HSE06 hybrid DFT gives wurtzite GaN with Ca on 12.5% of the cation sites and Zr on 12.5% of the cation sites (stress-free, one quasi-random Ga36Ca6Zr6N48 cell) (remark: not checked against measurements) a clamped static relative permittivity perpendicular to the c axis of 10.73 and an ε_33^S (static) of 12.96.

DFT-LDA gives wurtzite GaN with 33.3% Lu on the cation sublattice ((0001) film, +3% biaxial strain, one Ga₃₂Lu₁₆N₄₈ SQS) (remark: not checked against measurements) a clamped static relative permittivity perpendicular to the c axis of 11.58 and an ε_33^S (static) of 15.80.